Calculated properties

When the (10-10) surface of HfSn2 (space group P6222) (ending in half a plane of Hf over 2 Sn) is calculated with r2SCAN, the outer atoms move out from slab middle (Hf) is -0.51 Å. We ran r2SCAN with HSE06 band edges on a vacant Nb site in Mg2N3Nb (space group C2/c) (at the defect's most favorable μ limit) (remark: further charges may be stable) and found that its formation energy with Fermi level in mid gap is 6.00 eV. When F on O's site in Ba2SrSeO6 (space group Fm-3m) is calculated with HSE06 (remark: further charges may be stable), the transition level above valence band (+1/-1) is 3.09 eV and the transition level below conduction band (+1/-1) is 1.48 eV. When a native O interstitial in rutile O2Sn (at the defect's most favorable μ limit) is calculated with r2SCAN with HSE06 band edges, the formation energy with Fermi level in mid gap is 3.73 eV. We ran r2SCAN with HSE06 band edges on a vacant O site in c-In2O3 (at the defect's most favorable μ limit) (remark: further charges may be stable) and found that its formation energy with Fermi level at valence band top (charge +2) is -3.84 eV, its formation energy with Fermi level at valence band top (charge +1) is -1.48 eV and its formation energy with Fermi level at valence band top (charge 0) is 1.08 eV. When the (110) surface of AgBSe2 (space group I-42d) (ending in Se over AgB) is calculated with r2SCAN, the empty surface states below conduction bottom is 0.37 eV and the tensile surface stress averaged over directions is 1.4 N/m. We ran r2SCAN on the (110) surface of Sr2Co2O5 (space group Cc) (ending in half a plane of Co over SrO, O and O) and found that its mean surface energy is 0.91 J/m² and its mean tensile surface stress averaged over directions is 0.0 N/m. We ran r2SCAN+rVV10 on a random alloy of SnTe0.233Sb0.767 (space group Fm-3m) (remark: The cell didn't keep the structure that is given, since the atoms of one kind of site moved 0.16 Å together and it was strained by 5%, so its values are those of a distorted form) and found that its volume is 30 Å³/atom. We ran HSE06 on vanadium substituting for Ga in ordered In0.25Ga0.75N (space group Cm) (at (0.5, 0, 0.5), Wyckoff 2a) and found that its transition level above valence band (+2/+1) is 0.82 eV, its transition level below conduction band (+2/+1) is 1.36 eV, its transition level above valence band (+1/0) is 1.65 eV and its transition level below conduction band (+1/0) is 0.53 eV. When a native As interstitial in chalcopyrite As2MgSi (space group I-42d) is calculated with r2SCAN with HSE06 band edges, the transition level above valence band (+2/+1) is 0.20 eV, the transition level below conduction band (+2/+1) is 1.60 eV, the transition level above valence band (+1/0) is 0.78 eV, the transition level below conduction band (+1/0) is 1.03 eV, the transition level above valence band (0/-1) is 0.97 eV and the transition level below conduction band (0/-1) is 0.83 eV. When a Hg-on-Cd antisite in Cd2HgSe3 (space group Cc) (lattice site 4a (0.5 0.08 0.5), growth environment most favourable for its incorporation) is calculated with r2SCAN+rVV10 with HSE06 band edges, the formation energy with Fermi level at valence band top (charge +2) is 0.72 eV and the formation energy with Fermi level at valence band top (charge 0) is 0.05 eV. When O substituting for Se in BiRhSe (space group P213) (at the defect's most favorable μ limit) is calculated with r2SCAN with HSE06 band edges, the formation energy with Fermi level at valence band top (charge 0) is 1.53 eV.